| formula | space group | system | functional | remark | E_surf [J/m2] |
|---|---|---|---|---|---|
| Zr₅Pb₃ | P6₃/mcm, No. 193 | (11-22) surface plane | r2SCAN+rVV10 | - | 1.60 |
| In₃AsS₃ | Cm, No. 8 | (001) surface plane | r2SCAN | may be polar | 0.61 |
| CsCl-type BaS | - | (110) surface plane | r2SCAN+rVV10 | - | 0.70 |
| Rb3GdBr6 | C2 | (021) surface | r2SCAN+rVV10 | perhaps lowered by a distortion | 0.18 |
| NiGaGe | F-43m, No. 216 | (100) surface plane, NSP calculation | r2SCAN | - | 1.50 |
| Ca₂LaRuO₆ | Pc, No. 7 | (11-1) surface plane | r2SCAN | may be polar | 1.30 |
| Na₃Fe₅O₉ | C2/c, No. 15 | (010) surface plane | r2SCAN | - | 0.63 |
| Cd₄ZnTe₅ | R3m, No. 160 | (11-20) surface plane | r2SCAN+rVV10 | - | 0.36 |
| HfBeSi | P6₃/mmc, No. 194 | (20-23) surface plane | r2SCAN | - | 2.24 |
| HoRuGa3 | Pm-3m | (100) surface | r2SCAN+rVV10 | - | 1.80 |
| Pr2CuAg | P4/mmm | (001) surface | r2SCAN | - | 1.07 |
| Ta6Nb | R-3 | (10-10) surface | r2SCAN+rVV10 | - | 3.02 |
| Er6CoTe2 | Amm2 | (010) surface | r2SCAN+rVV10 | - | 0.88 |
| CaSmGa | P6₃/mmc, No. 194 | (10-11) surface plane | r2SCAN | - | 1.05 |
| ZnTiNb₂O₈ | C2/c, No. 15 | (22-1) surface plane | r2SCAN | - | 0.93 |
| Bi₂SnS₄ | R-3m, No. 166 | (0001) surface plane | r2SCAN+rVV10 | - | 0.14 |
| clinopyroxene MgGeO₃ | C2/c, No. 15 | (22-1) surface plane | r2SCAN+rVV10 | - | 1.34 |
| TiS | P-6m2, No. 187 | (10-11) surface plane | r2SCAN+rVV10 | - | 1.83 |
| Mg6GaSn2 | Immm | (110) surface | r2SCAN | - | 0.60 |
| Li₂Cu₃Zn | R-3m, No. 166 | (01-12) surface plane | r2SCAN | - | 1.18 |
| ZnZrNb₂O₈ | P2, No. 3 | (10-1) surface plane | r2SCAN | - | 1.68 |
| Ni₅SiB | P4/mmm, No. 123 | (112) surface plane | r2SCAN | - | 2.28 |
| CoCN₂ | P6₃/mmc, No. 194 | (10-11) surface plane | r2SCAN | - | 0.87 |
| BaZn₂O₃ | Cmc2₁, No. 36 | (100) surface plane | r2SCAN | - | 0.83 |
| Cs₂NaSbCl₆ double perovskite | - | (331) surface plane | r2SCAN+rVV10 | perhaps lowered by a distortion | 0.32 |
| Ba4P2O | Cmce | (110) surface | r2SCAN+rVV10 | - | 0.67 |
| Li₃Sr₂Ge₅ | Ibam, No. 72 | (031) surface plane | r2SCAN | - | 0.62 |
| Rb₄MgCl₆ | R-3c, No. 167 | (02-21) surface plane | r2SCAN+rVV10 | - | 0.31 |
| MgNb₂O₆ | P4₂/mnm, No. 136 | (101) surface plane | r2SCAN+rVV10 | - | 1.43 |
| Ag₂Ga₂TeS₃ | C2, No. 5 | (11-1) surface plane | r2SCAN | - | 0.38 |
| α-Hf | - | (10-13) surface plane | r2SCAN | - | 2.09 |
| Cu2SiTe3 | Cc | (101) surface | r2SCAN | may be polar | 0.39 |